{"compound": "MgCdO₂", "space_group": "R3̄m", "method": "hybrid DFT (HSE06)", "theoretical VBM–CBM gap [eV]": 2.71}
{"compound": "Rb₃AuC₄N₄", "space_group": "R3c", "method": "r2SCAN0", "theoretical direct gap E_g,dir [eV]": 6.561}
{"compound": "Mg5OTe4", "space_group": "I-4m2", "method": "DFT (r2SCAN)", "theoretical density [g/cm³]": 3.971, "average nearest-neighbor distance [Å]": 2.584, "lattice parameter a [Å]": 4.316, "cell parameter along the c axis [Å]": 29.09, "average O-site bond length (4 nearest neighbors) [Å]": 2.169}
{"compound": "CaPtIn₂", "space_group": "Cmcm", "method": "SG4", "E_f [eV per atom]": -0.69}
{"compound": "LaYGaIn", "space_group": "F4̄3m", "method": "PET-OMAD-S (machine-learned potential)", "polycrystalline longitudinal sound velocity [km/s]": 3.470, "polycrystalline transverse sound velocity [km/s]": 1.548, "Debye temperature (elastic) [K]": 176.3}
{"compound": "Cs₅AuO₂Se", "space_group": "P4/mmm", "method": "DFT (r2SCAN)", "E_f [eV per atom]": -1.19}
{"compound": "PdTe₂ (palladium ditelluride)", "space_group": "P3̄m1", "method": "hybrid DFT (HSE06)", "DOS within ~0.2 eV of E_F [states/eV per atom]": 0.379, "mean Fermi velocity ⟨v_F⟩ [10⁵ m/s]": 7.094}
{"compound": "BaCaSi₄", "space_group": "I4̄m2", "method": "DFT (PBEsol)", "K_0 [GPa]": 59}
{"compound": "GdCuO2", "space_group": "P63/mmc", "system": "at 1.5 GPa", "method": "DFT (r2SCAN)", "largest atomic spin magnetic moment [μ_B]": 6.912}
{"compound": "Ba₂CuAgGe₆", "space_group": "Amm2", "method": "rev-vdW-DF2", "theoretical VBM–CBM gap [eV]": 0.00}
{"compound": "CdLaYAl", "space_group": "F4̄3m", "method": "DFT (PBEsol)", "electrical resistivity at 300 K [μΩ cm]": 68.1}
{"compound": "Fe3PtMn2", "space_group": "Cmmm", "system": "on the lattice of Fe3PtPd2", "method": "MACE-MPA-0 (machine-learned potential)", "remark": "without LO-TO splitting", "maximum zone-center phonon frequency (no LO-TO splitting) [1/cm]": 209}
{"compound": "YTi₂TaO₈", "space_group": "I4̄m2", "method": "DFT (LDA)", "remark": "doubtful: it includes the strain energy of another functional's geometry", "E_f [eV per atom]": -3.39}
{"compound": "AuBiF₄", "space_group": "I4₁/amd", "method": "DFT (r2SCAN)", "atomic volume [Å^3/atom]": 15.5}
{"compound": "Sc2TiZn", "space_group": "P4/mmm", "method": "DFT (PBEsol)", "K_0 [GPa]": 80}
{"compound": "ScTiIr₂", "space_group": "Cmmm", "method": "optB88-vdW", "theoretical VBM–CBM gap [eV]": 0.00}
{"compound": "SnMo₃Se₈", "space_group": "R3̄", "method": "MACE-MPA-0 (machine-learned potential)", "remark": "without LO-TO splitting", "maximum zone-center phonon frequency (no LO-TO splitting) [1/cm]": 195}
{"compound": "Ba₄BiAsO₈", "space_group": "Cmmm", "system": "uniaxially strained by +0.75% along [100]", "method": "hybrid DFT (HSE06)", "lattice parameter a [Å]": 5.887, "lattice parameter b [Å]": 13.45, "cell parameter along the c axis [Å]": 5.900, "theoretical density [g/cm³]": 6.835, "average nearest-neighbor distance [Å]": 2.190, "shortest bond length from Bi to its first coordination sphere [Å]": 2.298}
{"compound": "Al₃P₂As", "space_group": "I4̄m2", "method": "hybrid DFT (HSE06)", "theoretical VBM–CBM gap [eV]": 2.19}
{"compound": "IrAgCu₂", "space_group": "P4/mmm", "method": "DFT (PBEsol)", "single-crystal elastic constant C13 [GPa]": 165.9, "single-crystal elastic constant C33 [GPa]": 201.1, "single-crystal elastic constant C44 [GPa]": 92.76, "Poisson's ratio (Voigt–Reuss–Hill average)": 0.350, "polycrystalline longitudinal sound velocity [km/s]": 4.524, "polycrystalline transverse sound velocity [km/s]": 2.175}
{"compound": "PtZn₂Al", "space_group": "P6₃/mmc", "method": "DFT (PBEsol)", "K_0 [GPa]": 137}
{"compound": "Ru₂Co₂Ni", "space_group": "P2/m", "method": "PBEsol+SOC", "DOS within ~0.2 eV of E_F [states/eV per atom]": 1.335, "largest atomic spin magnetic moment [μ_B]": 1.739, "maximum on-site orbital magnetic moment (absolute value) [μ_B]": 0.085}
{"compound": "BaSrPtO₃", "space_group": "C2/m", "method": "MACE-MPA-0 (machine-learned potential)", "remark": "without LO-TO splitting", "maximum zone-center phonon frequency (no LO-TO splitting) [1/cm]": 496}
{"compound": "AuSn₂", "space_group": "R3̄m", "system": "+1.5% [112̄0]/[0001] shear strain", "expt.": "unstrained AuSn2 (Pbca): band gap 0 eV (a metal, no gap)", "method": "SOGGA", "theoretical VBM–CBM gap [eV]": 0.00}
{"compound": "CaRuN", "space_group": "P4₂/mmc", "method": "SCAN+rVV10", "E_f [eV per atom]": -0.57}
{"compound": "CrCu₅", "space_group": "Cmmm", "method": "PET-OMat-S (machine-learned potential)", "remark": "not the ground state", "E_f [eV per atom]": 0.15}
{"compound": "Y₂FeZnC", "space_group": "P4/mmm", "system": "uniaxially strained by +2.4% along [110]", "method": "DFT (PBEsol)", "lowest ω_opt(Γ) (< 0 if imaginary) [1/cm]": 41.30}
{"compound": "CuPt₂Si", "space_group": "C2/m", "method": "DFT (r2SCAN)", "E_f [eV per atom]": -0.43}
{"compound": "WAu₅", "space_group": "Cmmm", "method": "optB86b-vdW", "E_f [eV per atom]": 0.35}
{"compound": "ScPt₂Cd", "space_group": "I4̄m2", "method": "r2SCAN+D3(BJ)-ATM+SOC", "DOS within ~0.2 eV of E_F [states/eV per atom]": 0.336, "mean Fermi velocity ⟨v_F⟩ [10⁵ m/s]": 5.657}
{"compound": "MnWB₄", "space_group": "Immm", "method": "DFT (r2SCAN)", "magnetization M [μ_B/atom]": 0.61}
{"compound": "Zr2N", "space_group": "Pnnm", "method": "rev-vdW-DF2", "theoretical VBM–CBM gap [eV]": 0.00}